Simulation summary

LDA predicts that SiBr4 (silicon tetrabromide) (space group C2/c) (pressurized to 8 GPa) has an effective mass of electrons of 1.13 m_0.
PBEsol+DMFT gives MnPdNi6 (space group P-6m2) a max. long-lived d moment (PM state) of 3.651 μB and a highest instantaneous on-site magnetic moment of the d electrons of 3.790 μB.
HSE06 predicts that Nb5Ag3 (space group Cmm2) has an average DOS within approximately ±0.2 eV of the Fermi level of 0.672 states/eV per atom.
PBEsol gives PdNi5 (space group P-62m) a unit-cell edge length a of 4.351 Å, a c lattice constant of 4.092 Å, a ρ of 9.896 g/cm³ and a mean NN distance of 2.480 Å.
evGW@r²SCAN gives CuNbO3 (space group P2_1/c) (-2% (001) biaxial strain) an absorption edge at α = 10 μm⁻¹ of 2.283 eV, a reflectivity R(λ = 589 nm) of 29.08 %, a refractive index at 589 nm of 3.320, an optical constant k at λ = 589 nm of 0.254, a refractive index at 193 nm of 2.582 and an optical constant k at λ = 193 nm of 1.117.
r2SCAN predicts that Ag3BiSe4 (space group I-42m) has an average DOS within approximately ±0.2 eV of the Fermi level of 0.514 states/eV per atom.
MACE-MPA-0 (machine-learned potential) predicts that SrLi2Pd (space group Cmcm) has a lowest zone-centre optic mode frequency (negative when imaginary) of 46.39 cm^-1.
LDA gives ordered SnHg0.5Zn0.5S2 (space group Cm) (remark: doubtful: it includes the strain energy of another functional's geometry) a heat of formation of -0.5 eV per atom.
rev-vdW-DF2 predicts that VNb2Pt2S10 (space group P-3m1) has a magnetic moment per atom of 0.1 μB/atom.
GFN1-xTB (tight binding) gives Ga5NAs4 (space group Imm2) a Voigt–Reuss–Hill shear modulus of 32.63 GPa, an aggregate Young's modulus Y (VRH) of 83.11 GPa, a Poisson's ratio from the Hill-averaged bulk and shear moduli of 0.274, a Vickers hardness HV from an empirical formula of 4.926 GPa, a vL (polycrystal) of 4.505 km s⁻¹ and a polycrystalline transverse sound velocity of 2.515 km s⁻¹.
MACE-MPA-0 (machine-learned potential) predicts that Zr6FeBi2 (space group P-62m) has a heat of formation of -0.3 eV per atom.
MACE-MPA-0 (machine-learned potential) predicts that Co2Cu2Ni (space group P-1) (P-1 ordering, 61% unlike pairs) has a polycrystalline transverse sound velocity of 2.999 km s⁻¹ and an elastic-constant Debye temperature TD of 444.0 K.
B3LYP predicts that ordered Pb2CdSe2.5Te0.5 (space group P-3m1) has a calculated electronic band gap of 1.2 eV.
PBEsol predicts that MnPd4Pt (space group C2/m) (+3% biaxial strain in the (001) plane, other dimensions held) has a mean NN distance of 2.754 Å, a d_min(Pt–first shell) of 2.753 Å and a first-shell Pt bond distance (max.) of 2.824 Å.
CAM-B3LYP predicts that ordered Ge0.75Si0.25C (space group P-6m2) ([11-20] axis strained uniaxially by +2%) has a calculated Eg^dir of 4.726 eV.
WC gives Cs2CdSbH (space group P2_1/m) (cell parameters taken from Cs2CdAsH) a calculated electronic band gap of 1.1 eV.